Formula  Space group  Functional  Result
Ti9Ge2N8  P63/mmc  r2SCAN meta-GGA  volume 10.6 Å³ per atom
tetragonal Ni3 P3 Y1  I4/mmm, No. 139  r2SCAN meta-GGA  net magnetic moment 0.00 μB per atom
MgZrInB3  R-3m  r2SCAN meta-GGA  density 5.52 g/cm³; energy above competing phases 47 meV/atom; cohesive energy 5.29 eV/atom; states at Fermi level 0.15 per eV per atom
orthorhombic Al1 In2 Mg3 P3 Se3  Pmn21, No. 31  r2SCAN+rVV10  net magnetic moment 0.00 μB per atom
BaCeTiN3  P21/c  HSE06 hybrid DFT  computed least direct gap 1.99 eV; computed band gap with spin-orbit coupling 1.91 eV
triclinic Ni5 Si3  P-1, No. 2  r2SCAN meta-GGA  volume 11.1 Å³ per atom
(100) orthorhombic Ga1 Si3 Zr2 surface  Pmma, No. 51  r2SCAN meta-GGA  work function 4.27 eV
rhombohedral Ag1 Se7 Si1 Y3  R3, No. 146  r2SCAN+rVV10  net magnetic moment 0.00 μB per atom